Simulation summary

Calculations on monoclinic BaLiKBr4 (space group P21/m) with r²SCAN+rVV10 shifted to the HSE06 gap yield a refractive index at 589 nm (along b) of 1.78, a refractive index at 589 nm (nearly perpendicular to the bc plane) of 1.78 and a refractive index at 589 nm (at 6° from c) of 1.81.

Calculations on monoclinic V2TiSrO8 (space group C2/m) with r²SCAN shifted to the HSE06 gap yield a refractive index at 589 nm (at 9° from a) of 2.12, a refractive index at 589 nm (along b) of 2.13 and a refractive index at 589 nm (nearly perpendicular to the ab plane) of 2.15.

Calculations on trigonal bismuth tellurochloride (BiTeCl) (space group P3m1) with r²SCAN shifted to the HSE06 gap with spin–orbit coupling yield a refractive index at 589 nm (across c) of 3.62 and a refractive index at 589 nm (along c) of 3.20.

With r²SCAN shifted to the HSE06 gap, we obtain for monoclinic Cd2Ca3O5 (space group C2/m) a refractive index at 589 nm (nearly perpendicular to the bc plane) of 2.03, a refractive index at 589 nm (at 10° from c) of 2.04 and a refractive index at 589 nm (along b) of 2.04.